First-principles data

the intermediate minimum on the reaction profile for Si–O scission by OH⁻ in the water-solvated SiO2 model cluster Si(OH)F2-OSi(OH)3 (3 further explicit waters, etchant at 1 mol/L, associative path; at this point: adduct) was studied in B3LYP-D4/C-PCM, where its length of the Si–O bond to the leaving group equals 1.653 Å.
aqueous Si-OH at a corner of the cube Si8O12, whose other corners bear H (reactant state, dash marks the bond to be attacked) was studied in B3LYP-D4/C-PCM, where its length of the Si–O bond to the leaving group equals 1.620 Å.
Within B3LYP-D4/C-PCM, the first transition state in the aqueous cleavage of the Si-O bond of Si(OH)2-O in the ring Si(OH)2O(Si(OH)2O)3 (a cluster model of SiO2) by HF (3 further explicit waters, etchant at 1 mol/L, associative path; at this point: Si-F forms and H transfer) is found to have a length of the Si–O bond to the leaving group of 1.638 Å, a magnitude of the imaginary frequency ν‡ of 193 cm⁻¹, a bond-forming Si–F distance of 2.203 Å and an angle of the bond being formed to the leaving-group bond of 84 deg.
Within B3LYP-D4/C-PCM, the third transition state in the aqueous cleavage of the Si-O bond of Si(OH)2F-OSiH3 (a cluster model of SiO2) by water (helped by F⁻) (3 further explicit waters, etchant at 1 mol/L, associative path; at this point: Si-O breaks and H transfer) is found to have a length of the Si–O bond to the leaving group of 1.911 Å and a magnitude of the imaginary frequency ν‡ of 74 cm⁻¹.
transition state 2 of the aqueous-phase Si(OH)2F-OSi(OH)3 + H3PO4 reaction (Si–O scission, cluster model of SiO2) (3 further explicit waters, etchant at 1 mol/L, associative path; at this point: H transfer) was studied in B3LYP-D4/C-PCM, where its length of the Si–O bond to the leaving group equals 1.835 Å and its magnitude of the imaginary frequency ν‡ equals 562 cm⁻¹.
Within B3LYP-D4/C-PCM, the first transition state in the aqueous cleavage of the Si-O bond of Si(OH)2F-OH by HF with H3O⁺ (3 further explicit waters, etchant at 1 mol/L, its parts already together, associative path; at this point: Si-F forms and H transfer) is found to have a length of the Si–O bond to the leaving group of 1.630 Å, a magnitude of the imaginary frequency ν‡ of 214 cm⁻¹, a bond-forming Si–F distance of 2.240 Å and an angle of the bond being formed to the leaving-group bond of 82 deg.
Within B3LYP-D4/C-PCM, the first transition state in the aqueous cleavage of the Si-O bond of Si(OSiH3)2(CH3)-OSiH3 (a cluster model of a low-k organosilicate) by H3PO4 (3 further explicit waters, etchant at 1 mol/L, associative path; at this point: Si-O forms) is found to have a length of the Si–O bond to the leaving group of 1.719 Å, a magnitude of the imaginary frequency ν‡ of 48 cm⁻¹, a bond-forming Si–O distance of 2.087 Å and an angle of the bond being formed to the leaving-group bond of 176 deg.
the first transition state in the aqueous cleavage of the Si-O bond of Si(OH)3-OCH3 (a cluster model of deposited SiO2) by F⁻ (3 further explicit waters, etchant at 1 mol/L, associative path; at this point: Si-F forms) was studied in B3LYP-D4/C-PCM, where its length of the Si–O bond to the leaving group equals 1.691 Å, its magnitude of the imaginary frequency ν‡ equals 159 cm⁻¹, its bond-forming Si–F distance equals 2.151 Å and its angle of the bond being formed to the leaving-group bond equals 177 deg.
the transition state of the gas-phase reaction Si(CH3)3(OCH3) + Si(OH)(OSiH3)3 → Si(OH)(CH3)3 + Si(OCH3)(OSiH3)3 (singlet path; second reactant: a molecular model of a lone silanol; surface modeled: silica) was studied in ωB97X-D3(BJ), where its Si-O distance (longer forming bond) equals 1.91 Å and its Si-O Mayer bond order (longer forming bond) equals 0.57.
the transition state of the gas-phase ligand exchange Si(OCH3)4 + BH3 → SiH(OCH3)3 + BH2OCH3 (singlet path) was studied in ωB97X-D3(BJ), where its length of the breaking Si–O bond equals 2.29 Å, its bond order (Mayer) of the Si–O bond undergoing cleavage equals 0.26, its length of the breaking B–H bond equals 1.44 Å, its bond order (Mayer) of the B–H bond undergoing cleavage equals 0.38, its r(Si–H) for the bond being formed equals 1.56 Å and its BO_Mayer(Si–H) of the forming bond equals 0.58.
the second transition state in the aqueous cleavage of the Si-O bond of Si(OPO(OH)2)(OSiH3)2-OSiH3 (a cluster model of SiO2) by H3PO4 (3 further explicit waters, etchant at 1 mol/L, associative path; at this point: H transfer) was studied in B3LYP-D4/C-PCM, where its length of the Si–O bond to the leaving group equals 1.659 Å and its magnitude of the imaginary frequency ν‡ equals 534 cm⁻¹.
the first transition state in the aqueous cleavage of the Si-O bond of Si(CH3)(OH)2-OSi(OH)3 (a cluster model of a low-k organosilicate) by HF2⁻ (3 further explicit waters, etchant at 1 mol/L, associative path; at this point: Si-F forms and H transfer) was studied in B3LYP-D4/C-PCM, where its length of the Si–O bond to the leaving group equals 1.652 Å, its magnitude of the imaginary frequency ν‡ equals 149 cm⁻¹, its bond-forming Si–F distance equals 2.135 Å and its angle of the bond being formed to the leaving-group bond equals 85 deg.
Within B3LYP-D4/C-PCM, the third TS of the aqueous Si(OSiH3)(OH)2-OSiH3 + HF reaction (Si-O bond-breaking pathway, cluster model of SiO2) (4 further explicit waters, etchant at 1 mol/L, associative path; at this point: Si-O breaks) is found to have a length of the Si–O bond to the leaving group of 2.141 Å and a magnitude of the imaginary frequency ν‡ of 67 cm⁻¹.
Within B3LYP-D4/C-PCM, the intermediate in the aqueous cleavage of the Si-O bond of Si(OSiH3)2(SiH3)-OSiH3 (a cluster model of silicon's native oxide) by F⁻ (3 further explicit waters, etchant at 1 mol/L, associative path; at this point: adduct) is found to have a length of the Si–O bond to the leaving group of 1.676 Å, a Si–F distance to the incoming group of 1.804 Å and a ∠(new bond, bond to LG) of 89 deg.
Within B3LYP-D4/C-PCM, the second transition state for H3PO4-assisted hydrolysis of the Si–O bond in the SiO2 cluster model SiF3-OSi(OH)3 in aqueous solution (3 further explicit waters, etchant at 1 mol/L, associative path; at this point: Si-O forms) is found to have a length of the Si–O bond to the leaving group of 1.658 Å, a magnitude of the imaginary frequency ν‡ of 70 cm⁻¹, a bond-forming Si–O distance of 2.945 Å and an angle of the bond being formed to the leaving-group bond of 78 deg.
the first intermediate in the aqueous cleavage of the Si-O bond of Si(OSiH3)2(OH)-OSiH3 (a cluster model of SiO2) by HF with H3O⁺ (3 further explicit waters, etchant at 1 mol/L, its parts already together, associative path; at this point: adduct) was studied in B3LYP-D4/C-PCM, where its length of the Si–O bond to the leaving group equals 1.657 Å, its Si–F distance to the incoming group equals 1.735 Å and its ∠(new bond, bond to LG) equals 91 deg.